Simulation summary

## α-tungsten diphosphide, neutral carbon at an interstitial site, 36-atom cell, W-rich
HSE06 results
remark: doubtful: it includes the strain energy of another functional's geometry
defect formation energy: 3.50 eV